With r2SCAN, we obtain for NiMn₂Cr₂O₈ in P-1 (remark: the magnetic order is undecided) a largest atomic moment of 2.33 μB, a magnetisation of 0.00 T and a lead of parallel spins over the best other order of -60 meV per magnetic atom.
Calculations on PbRuO₃ in Imma with r2SCAN yield a largest atomic moment of 1.09 μB, a magnetisation of 0.37 T, a size of the spin polarisation at Fermi level of 83 % and a lead of parallel spins over the best other order of 30 meV per magnetic atom.
Calculations on Li₁₁N₄ in Pm with r2SCAN (remark: the magnetic order is undecided) yield a largest atomic moment of 0.26 μB, a magnetisation of 0.08 T, a size of the spin polarisation at Fermi level of 78 % and a lead of parallel spins over the best other order of 2 meV per magnetic atom.
With r2SCAN+U, we obtain for ZnVSiO₄ in Cmcm a largest atomic moment of 2.26 μB, a magnetisation of 0.00 T and a lead of parallel spins over the best other order of -97.3 meV per magnetic atom.
With r2SCAN+rVV10, we obtain for CsMnTiSe₃ in Cmcm (remark: the magnetic order is undecided) a largest atomic moment of 3.98 μB, a magnetisation of 0.00 T, a size of the spin polarisation at Fermi level of 0.0 % and a lead of parallel spins over the best other order of 0.0 meV per magnetic atom.
Calculations on Be₄Cr₃N₇ in R3 with r2SCAN yield a largest atomic moment of 1.40 μB, a magnetisation of 0.47 T, a size of the spin polarisation at Fermi level of 100 % and a lead of parallel spins over the best other order of 45 meV per magnetic atom.
With r2SCAN, we obtain for Fe₃PtC in Pm-3m a largest atomic moment of 2.66 μB, a magnetisation of 1.77 T, a size of the spin polarisation at Fermi level of 59 % and a lead of parallel spins over the best other order of 22 meV per magnetic atom.
Calculations on LiVSiO4 in Cmcm with r2SCAN+U yield a largest atomic moment of 1.52 μB, a magnetisation of 0.00 T and a lead of parallel spins over the best other order of -42 meV per magnetic atom.